DFT results

DFT-HSE06 gives the B-B pair (B(C)–B(C)) in 3C-SiC (F-43m, No. 216) (3C polytype, charge -1, spin 1/2, about C2v symmetry, nucleus: Si with 3 C at 1.89 to 1.90 Å and 1 B at 1.92 Å, 1.92 Å from the atom with the most spin, mean of 4 alike) (remark: the isotropic part lacks core polarization) a weakest principal silicon-29 hyperfine coupling of 13.9 MHz, a ²⁹Si A-tensor principal component of second-largest magnitude of 14.3 MHz and a silicon-29 hyperfine interaction along the principal axis of strongest coupling of 15.4 MHz.
DFT-HSE06 predicts that the Ga-Te pair (Ga(Si)–Te(Si)) in Si (charge 0, spin 1/2, about C3v symmetry, nucleus: Si with 4 Si at 2.36 Å, 4.48 Å from the atom with the most spin, mean of 3 alike, the higher in isotropic coupling's size of 2 such) (remark: the cell is far too small for this state; sensitive to the k-mesh; the isotropic part lacks core polarization) has a weakest principal silicon-29 hyperfine coupling of -22.7 MHz, a ²⁹Si A-tensor principal component of second-largest magnitude of -22.9 MHz and a silicon-29 hyperfine interaction along the principal axis of strongest coupling of -23.0 MHz.
DFT-HSE06 predicts that a Re atom occupying a Si lattice site in beta-Si3N4 (charge +1, spin 1, about Cs symmetry, nucleus: Si with 4 N at 1.72 to 1.74 Å, 3.09 Å from the atom with the most spin, mean of 2 alike) (remark: the isotropic part lacks core polarization) has a weakest principal silicon-29 hyperfine coupling of -10.1 MHz, a ²⁹Si A-tensor principal component of second-largest magnitude of -10.2 MHz and a silicon-29 hyperfine interaction along the principal axis of strongest coupling of -12.7 MHz.